Computed values

Q: What does r2SCAN give for interstitial H in amorphous InGaZnO4 of low density (5.53 g/cm³) (168-atom sample no. 6) (remark: a learned potential made the glass; not checked against measurements)?
A: The mean energy over all O sites, relative to the most stable form found (charge +1) is 0.81 eV and the standard deviation of the energy over all O sites (charge +1) is 0.34 eV.

Q: What does PBEsol give for vacancy-compensated Ca-doped Pca2₁ Hf$_{0.5}$Zr$_{0.5}$O$_{2}$, Ca on 3.12% of cation sites and vacancies on 1.56% of O sites ((001) epitaxial film, biaxial strain of +2%, alloy modelled by one Zr$_{16}$Hf$_{15}$CaO$_{63}$ SQS, spatially uniform switching via a tetragonal structure) (remark: not checked against measurements; the tetragonal structure is no minimum here, so the path may pass by others)?
A: The energy of the reversed state relative to the start, with the dopants left in place is 11.9 meV per formula unit and the spontaneous polarization (half the charge switched along c) is 42.9 μC/cm².

Task: estimate the rev-vdW-DF2 result for one Re atom on free-standing pristine monolayer 1H-NbS2 (remark: the same calculation in r2SCAN+rVV10 missed its lab check; a second code binds it more weakly).
Answer: binding energy (at its deepest site, against the free atom, positive if bound) 6.71 eV and energy relative to the free atom (at the transition state for passing through) -4.11 eV

Task: estimate the RPBE on rescaled rev-vdW-DF2 geometries result for substitutional B at a top-layer Si site of the Si-terminated tetragonal MoSi$_{2}$(112) surface (B moves off-site on relaxation) (remark: the same calculation in rev-vdW-DF2 missed its lab check on pure metals).
Answer: substitution energy (B taken from gaseous BH3 minus 3/2 H2, Si returned to solid Si) -0.26 eV and segregation energy (from the like site 4.4 Å deep, negative if this site is favored) -1.24 eV

Q: What does a collision-limit estimate on PBE0-D3(BJ) give for the gas-phase reaction SbMe2(OiPr) → SbMe2 + OiPr (remark: not checked against measurements)?
A: The log10 of an upper bound on the high-pressure rate constant in s⁻¹ (200 °C) is -12.0, the log10 of an upper bound on the high-pressure rate constant in s⁻¹ (300 °C) is -6.5 and the log10 of an upper bound on the high-pressure rate constant in s⁻¹ (400 °C) is -2.7.

Q: What does rev-vdW-DF2 give for the band of the rock of CH3 bonded to N (mixed with the rock of CH3 bonded to C; the lower in wavenumber of 2 such; 7 modes per cell) at the reacting site after the step Hf(NEtMe)4 → Hf(NEtMe)3* + NEtMe* on p(2×2) buckled-dimer reconstruction of clean Si(100) (simulation cell of 1.2 nm²) (remark: not checked against measurements; the product may have lower forms)?
A: The infrared intensity (per cell, field normal to the surface) is 4.1 km/mol.

Q: What does ωB97M-V//r²SCAN+rVV10 give for Si$_{2}$H$_{6}$ over fluorinated m-HfO$_{2}$(001) (7.6 F_br per nm²) (undissociated, 0.95 molecules/nm²) (remark: not checked against measurements; one of several forms of this termination; the surface is metastable, as it has a lower form)?
A: The adsorption energy (negative if bound) is -0.66 eV.

Task: estimate the HSE06 result for wurtzite-structure Al$_{0.75}$Sc$_{0.25}$N containing 2.08 at.% zinc and 2.08 at.% zirconium relative to total cations (zero pressure, one Al$_{34}$Sc$_{12}$ZrZnN$_{48}$ SQS) (remark: not checked against measurements).
Answer: lattice constant a 3.234 Å and lattice constant c 5.013 Å

Task: estimate the DD-r²SCAN result for a substitutional Be atom (BeC) in cubic diamond (carbon) (energetically preferred configuration in each charge state).
Answer: relaxation volume (charge -1, Fermi level at the valence band top) 4.2 Å³, relaxation volume (charge -1, Fermi level at the conduction band bottom) 3.3 Å³, slope of the formation energy with tensile biaxial strain in the (001) plane (charge -1, Fermi level at the valence band top) -217 meV/%, slope of the formation energy with tensile strain under uniaxial stress along [110] (charge -1, Fermi level at the valence band top, minimum over orientations) -133 meV/% and slope of the formation energy with tensile strain under uniaxial stress along [110] (charge -1, Fermi level at the valence band top, maximum over orientations) -81 meV/%

Task: estimate the harmonic transition-state theory on rev-vdW-DF2 result for the dissociation of adsorbed CCCHCHCCHO into adsorbed CCCHCHCCO and H on Mo(111) (remark: this method missed its lab check on barriers).
Answer: log10 of the forward rate constant in s⁻¹ (200 °C) 11.0, log10 of the forward rate constant in s⁻¹ (300 °C) 11.4, log10 of the forward rate constant in s⁻¹ (400 °C) 11.7 and log10 of the backward rate constant in s⁻¹ (300 °C, per site at unit coverages) 4.9

Q: What does PBEsol ΔSCF on r²SCAN+rVV10 geometries give for a Si atom (in ClHSi; bonded to H and Cl, and to O and Ru of the surface) of reacted SiH2Cl2 (split into ClHSi (on O and Ru), H (on Ru) and Cl (on Ru)) on Ru(0001) with one hcp-bound O atom per four top-layer Ru atoms (2×2 periodicity) (adsorption density 0.99 nm⁻²) (remark: its lab check passed, but had no case like this; other products may be lower)?
A: The core-level Si 2p3/2 binding energy (from the Fermi level, calibrated to one measured line) is 100.46 eV.

Task: estimate the RPBE//rev-vdW-DF2 result for CCHCCHC_ads on rhodium (111) (remark: the same calculation in rev-vdW-DF2 missed its lab check).
Answer: formation energy (against CH4(g) and H2(g)) 7.58 eV

Task: estimate the ωB97M(2)//PBE0-D3(BJ) result for the gas-phase reaction SrCp2 + HF → SrCpF + CpH (remark: not checked against measurements; the saddle lies below the separated products; the reactants first form a complex; the barrier from the reactants' complex may be much higher).
Answer: activation enthalpy at 298 K (one step, from separated reactants) -32.7 kJ/mol

Q: What does r2SCAN give for the (11-21)[1-100] symmetric tilt grain boundary in hcp Re (remark: not checked against measurements)?
A: The work of separation is 7.07 J/m².

Task: estimate the PBEsol ΔSCF on r²SCAN+rVV10 geometries result for a surface Al atom (bonded to 5 O, and to F of the adsorbate; 3.5 Å below the adsorbate-free surface's top heavy atom) beside intact adsorbed ClF3 on Al$_{2}$O$_{3}$ (amorphous, 7.2 surface OH per nm²) (adsorption density 0.90 nm⁻²) (remark: its lab check passed, but had no case like this; one small patch, and a learned potential made the glass; the surface is metastable, as it has a lower form; at best metastable, as a reacted form is lower).
Answer: core-level Al 2p3/2 binding-energy shift (relative to the substrate's own line) 0.09 eV

Q: What does r2SCAN give for a N–Li defect pair (NO–LiZn) in wurtzite zinc monoxide [P6$_{3}$mc] (charge -1, C3v symmetry, local vibrational mode: the 4th highest of 4, in a phonon gap) (remark: its lab check passed, but had no case like this)?
A: The harmonic wavenumber is 319 cm-1.